r2SCAN meta-GGA predicts that Cd3BeO4 (P-43n, No. 218) has a shear modulus of 27 GPa and a Young's modulus of 77 GPa. r2SCAN meta-GGA gives NiAs-type MgSe (P63/mmc) a shear modulus of 37 GPa and a Young's modulus of 94 GPa.